Calculated properties

Q: What does r2SCAN+rVV10 give for ZrMo$_{2}$O$_{8}$ [C2/m] (sheared by +3.38% between the [100] and [010] axes)?
A: The theoretical band gap is 3.30 eV.